LiRbK2OI2 [I4mm, #107] was studied in rSCAN, where its formation energy equals -1.54 eV per atom.
ordered Sr0.25Ca0.75O [Pm-3m, #221] (biaxial ε_∥ = +3%, (001) plane) was studied in vdW-DF-C09, where its volume equals 15.2 Å³ per atom.
SrTiF5 [C2/c, #15] (at a pressure of 6 GPa) was studied in optPBE-vdW, where its magnetic moment equals 0.14 μB per atom.
Cu2TiAs2 [P-3m1] was studied in HSE06 hybrid DFT, where its lowest optical phonon at the zone centre (negative if imaginary) equals 103.0 cm⁻¹.
ordered Hf0.8Zr0.2 [I4/m, #87] was studied in HISS, where its density of states within about 0.2 eV of the Fermi level equals 0.939 states/eV per atom.
Within r2SCAN meta-GGA, Cd3Zn3SeTe5 [P3m1, #156] ([0001] axis strained by +3%, remaining dimensions unchanged) is found to have an energy relative to the unstrained cell of 7.518 meV/atom and a uniaxial stress, positive in tension of 2.545 GPa.
TaAuAl [P63/mmc, #194] was studied in r2SCAN-L, where its formation energy equals -0.13 eV per atom.
Within HSE06 hybrid DFT, CdPt5P [P4/mmm] is found to have a density of states within about 0.2 eV of the Fermi level of 0.305 states/eV per atom.
Within DFT (PBEsol), AgCuAl2 [Cm, #8] is found to have a volume of 14.7 Å³ per atom.
Within r2SCAN meta-GGA, LaRhGa3 [Fmm2, #42] is found to have a theoretical band gap of 0.00 eV.
Within r2SCAN+rVV10, CaLa2Ir [R-3m, #166] is found to have a density of states within about 0.2 eV of the Fermi level of 0.904 states/eV per atom and a mean Fermi velocity of 3.363 10⁵ m/s.
Nb2Mo4IrGa [Pm, #6] was studied in r2SCAN meta-GGA, where its mean distance from the Ga site to its 12 nearest neighbours equals 2.806 Å.
Within HSE06 hybrid DFT, ordered W0.5Mo0.5Ru [Pmmm, #47] is found to have a theoretical band gap of 0.00 eV.
Within SCAN+rVV10, AuAg [R-3m] is found to have a density of states within about 0.2 eV of the Fermi level of 0.262 states/eV per atom and a mean Fermi velocity of 13.91 10⁵ m/s.
Y2LuFeO [P4/mmm, #123] (at a pressure of 15 GPa) was studied in MACE-MPA-0 (machine-learned potential), where its volume equals 18.3 Å³ per atom.
Within PBEsol+DMFT, Fe2Pd3Ag [P4/mmm, #123] is found to have a largest lasting moment of a d shell in the paramagnet of 2.853 μB and a largest instantaneous moment of a d shell of 2.979 μB.